Simulation summary

Crystal	Symmetry	Case	Theory	Y displacement from the ideal lattice site [Å]
3C-SiC	F-43m	Y(Si), charge state +1, 2 unpaired electrons	r2SCAN meta-GGA	0.16